T′-Pr$_{2}$CuO$_{4}$ [I4/mmm, No. 139] was studied in r²SCAN+U+rVV10 (remark: 4f moments left out), where its net magnetic moment μ equals 0.00 μ_B/atom.
Ca$_{3}$TeO$_{6}$ [R3, No. 146] was studied in r²SCAN, where its net magnetic moment μ equals 0.00 μ_B/atom.
Within r²SCAN, ScHf$_{2}$Ti$_{6}$N$_{9}$ [P$\bar{3}$1m, No. 162] is found to have a net magnetic moment μ of 0.00 μ_B/atom.
Within r²SCAN+rVV10, EuBi$_{6}$Ge$_{5}$Te$_{15}$ [P31m, No. 157] (remark: the magnetic order is undecided) is found to have a net magnetic moment μ of 0.26 μ_B/atom.
Within r²SCAN+U+rVV10, Na2Cu(SO4)2 [P-1] (remark: the magnetic order is undecided) is found to have a net magnetic moment μ of 0.08 μ_B/atom.
Within r²SCAN, CsScAl$_{4}$CTe$_{2}$Se$_{4}$ [I$\bar{4}$m2, No. 119] is found to have a net magnetic moment μ of 0.00 μ_B/atom.
CuMg$_{4}$O$_{5}$ [P1, No. 1] was studied in r²SCAN+U (remark: the magnetic order is undecided), where its net magnetic moment μ equals 0.10 μ_B/atom.
Within r²SCANh, CuMg$_{23}$Mo$_{7}$ReN$_{32}$ [P1, No. 1] is found to have a net magnetic moment μ of 0.00 μ_B/atom.
Within r²SCAN, WSi$_{2}$P$_{4}$ [P2$_{1}$/m, No. 11] is found to have a net magnetic moment μ of 0.00 μ_B/atom.
Within optB86b-vdW, beta-SnS [Cmcm, No. 63] is found to have a net magnetic moment μ of 0.00 μ_B/atom.
Within r²SCAN, Zr$_{2}$ZnC [P6$_{3}$/mmc, No. 194] is found to have a net magnetic moment μ of 0.00 μ_B/atom.
YPtAs [P$\bar{6}$m2, No. 187] was studied in r²SCAN, where its net magnetic moment μ equals 0.00 μ_B/atom.